{"compound": "blue gold (AuIn2)", "system": "titanium-on-gold substitution (Ti_Au), 1-in-8 replacement", "method": "DFT (PBEsol)", "ΔE_sub [eV]": 1.67}
{"compound": "Ga4Al4Te3Se5", "space_group": "P3m1", "system": "arsenic-on-tellurium substitution (As_Te) (site 1 of 3), 1-in-9 replacement", "method": "MACE-MPA-0+D3(BJ) (machine-learned potential)", "ΔE_sub [eV]": 0.82}
{"compound": "Hf3CuGa3", "space_group": "C2/m", "system": "Zr substituting for Hf (9-fold site), 1 in 18", "method": "r2SCAN+SOC", "remark": "doubtful: it includes the strain energy of another functional's geometry", "ΔE_sub [eV]": -0.25}
{"compound": "V3W", "space_group": "P4/mmm", "system": "niobium-on-tungsten substitution (Nb_W), 1-in-8 replacement", "method": "DFT (r2SCAN)", "ΔE_sub [eV]": 0.44}
{"compound": "Sr2Zn5Sn3", "space_group": "Cmm2", "system": "Ca substituting for Sr (next to 4 Sn and 12 Zn), 1 in 6", "method": "BEEF-vdW", "remark": "doubtful: it includes the strain energy of another functional's geometry", "ΔE_sub [eV]": 0.32}
{"compound": "Cu3Sn", "space_group": "P63/mmc", "system": "nickel-on-tin substitution (Ni_Sn), 1-in-6 replacement", "method": "rMS-RPBEl", "remark": "doubtful: it includes the strain energy of another functional's geometry", "ΔE_sub [eV]": 0.72}
{"compound": "YScSe2", "space_group": "P4/mmm", "system": "P substituting for Se (next to 2 Sc and 4 Y), 1 in 16", "method": "DFT (r2SCAN)", "ΔE_sub [eV]": -0.38}
{"compound": "3R-copper aluminum oxide", "system": "silver-on-aluminum substitution (Ag_Al), 1-in-16 replacement", "method": "DFT (r2SCAN)", "ΔE_sub [eV]": 9.05}
{"compound": "Cu3AsS4", "space_group": "P-43m", "system": "phosphorus-on-arsenic substitution (P_As), 1-in-4 replacement", "method": "DFT (PBEsol)", "ΔE_sub [eV]": -0.40}
{"compound": "YCuO3", "space_group": "Pbcm", "system": "sulfur-on-oxygen substitution (S_O) (next to 2 Cu), 1-in-24 replacement", "method": "DFT (r2SCAN)", "ΔE_sub [eV]": 2.33}
{"compound": "Pb5CdS3Se3", "space_group": "Pmm2", "system": "nitrogen-on-sulfur substitution (N_S) (site 1 of 3), 1-in-6 replacement", "method": "hybrid DFT (HSE06)", "ΔE_sub [eV]": 4.16}
{"compound": "Pb2AlTaO6", "space_group": "R-3", "system": "zinc-on-aluminum substitution (Zn_Al), 1-in-4 replacement", "method": "vdW-DF-cx", "remark": "doubtful: it includes the strain energy of another functional's geometry", "ΔE_sub [eV]": 6.15}
{"compound": "Sr2PtZn", "space_group": "Amm2", "system": "gallium-on-zinc substitution (Ga_Zn), 1-in-6 replacement", "method": "DFT (r2SCAN)", "ΔE_sub [eV]": -0.37}
{"compound": "Zr3TiO8", "space_group": "Fmm2", "system": "Y substituting for Zr (4-fold site), 1 in 6", "method": "LAK", "remark": "doubtful: it includes the strain energy of another functional's geometry", "ΔE_sub [eV]": 2.40}
{"compound": "Ag4TeO4S", "space_group": "P213", "system": "zinc-on-silver substitution (Zn_Ag) (3-fold site), 1-in-16 replacement", "method": "hybrid DFT (HSE06)", "remark": "doubtful: it includes the strain energy of another functional's geometry", "ΔE_sub [eV]": -0.37}
{"compound": "Fr3Cu3As2", "space_group": "R-3m", "system": "tin-on-arsenic substitution (Sn_As), 1-in-8 replacement", "method": "r2SCAN+D3(BJ)", "ΔE_sub [eV]": 1.67}
{"compound": "beta-molybdenum diboride", "system": "tungsten-on-molybdenum substitution (W_Mo), 1-in-8 replacement", "method": "DFT (PBEsol)", "ΔE_sub [eV]": 0.26}
{"compound": "Co3Al2Si", "space_group": "P4/mmm", "system": "tin-on-aluminum substitution (Sn_Al), 1-in-8 replacement", "method": "hybrid DFT (HSE06)", "remark": "doubtful: it includes the strain energy of another functional's geometry", "ΔE_sub [eV]": 1.70}
{"compound": "Y2MnIr4Si3", "space_group": "P-4m2", "system": "lanthanum-on-yttrium substitution (La_Y), 1-in-8 replacement", "method": "DFT (r2SCAN)", "remark": "not the ground state", "ΔE_sub [eV]": 0.27}
{"compound": "In4GaAl3N8", "space_group": "P3m1", "system": "Sn substituting for Al (site 3 of 3), 1 in 9", "method": "DFT (LDA)", "remark": "doubtful: it includes the strain energy of another functional's geometry", "ΔE_sub [eV]": 3.42}
{"compound": "In6AlP3As4", "space_group": "Cm", "system": "tin-on-arsenic substitution (Sn_As) (site 4 of 4), 1-in-12 replacement", "method": "optB88-vdW", "remark": "doubtful: it includes the strain energy of another functional's geometry", "ΔE_sub [eV]": 0.32}
{"compound": "NbMnRu2", "space_group": "P4/mmm", "system": "rhenium-on-manganese substitution (Re_Mn), 1-in-8 replacement", "method": "PET-OMat-S (machine-learned potential)", "ΔE_sub [eV]": 1.01}
{"compound": "In4GaP4Sb", "space_group": "Cm", "system": "O substituting for P (site 2 of 4), 1 in 12", "method": "BEEF-vdW", "ΔE_sub [eV]": -0.98}
{"compound": "ZnO (zinc oxide)", "system": "hydrogen-on-oxygen substitution (H_O), 1-in-24 replacement", "method": "DFT (PBEsol)", "ΔE_sub [eV]": 4.09}
{"compound": "ThTa2O7", "space_group": "C2/m", "system": "nitrogen-on-oxygen substitution (N_O) (site 1 of 7), 1-in-28 replacement", "method": "SevenNet-l3i5 (machine-learned potential)", "ΔE_sub [eV]": 4.31}
{"compound": "TaMo3S7Se", "space_group": "P3m1", "system": "phosphorus-on-selenium substitution (P_Se), 1-in-4 replacement", "method": "HSE06+D3(BJ)", "ΔE_sub [eV]": 1.60}
{"compound": "stannite Cu2HgSnSe4", "space_group": "I-42m", "system": "Ru substituting for Cu, 1 in 8", "method": "SevenNet-l3i5 (machine-learned potential)", "ΔE_sub [eV]": 1.46}
{"compound": "Nb7Ru6B8", "space_group": "P6/m", "system": "phosphorus-on-boron substitution (P_B) (6-fold site), 1-in-16 replacement", "method": "DFT (PBEsol)", "ΔE_sub [eV]": -0.21}
{"compound": "HfZr4CN4", "space_group": "I4mm", "system": "titanium-on-zirconium substitution (Ti_Zr) (site 3 of 4), 1-in-20 replacement", "method": "hybrid DFT (HSE06)", "ΔE_sub [eV]": 0.48}
{"compound": "WMo5N6", "space_group": "R32", "system": "antimony-on-molybdenum substitution (Sb_Mo) (site 1 of 3), 1-in-20 replacement", "method": "hybrid DFT (HSE06)", "ΔE_sub [eV]": 3.71}
{"compound": "Au3In4Bi3", "space_group": "P3m1", "system": "copper-on-gold substitution (Cu_Au) (next to 3 Au and 4 In), 1-in-9 replacement", "method": "DFT (PBEsol)", "ΔE_sub [eV]": 0.37}
{"compound": "HfZrO4", "space_group": "I41md", "system": "Ti substituting for Hf, 1 in 4", "method": "MACE-MPA-0 (machine-learned potential)", "ΔE_sub [eV]": 1.88}